1. rutile GeO2, Cr at the Ge position (CrGe), charge +1, spin 1/2, about D2h symmetry, nucleus: Ge with 6 O at 1.87 to 1.96 Å, 3.46 Å from the atom with the most spin, mean of 4 alike: DD-PBE0 on HSE06 geometries (remark: the isotropic part lacks core polarization) isotropic component of the germanium-73 hyperfine tensor -3.12 MHz, ⁷³Ge dipolar hyperfine constant T (A∥ = a_iso + 2T) -0.25 MHz
2. diamond-cubic Ge in Fd-3m, substitutional Au (AuGe), at the measured lattice, charge 0, spin 1/2, about Cs symmetry, nucleus: Ge with 4 Ge at 2.45 to 2.49 Å, 4.55 Å from the atom with the most spin, mean of 2 alike: DFT-HSE06 (remark: sensitive to the k-mesh; rough, as it's sensitive to the k-mesh; the isotropic part lacks core polarization) isotropic component of the germanium-73 hyperfine tensor -4.62 MHz, ⁷³Ge dipolar hyperfine constant T (A∥ = a_iso + 2T) -1.01 MHz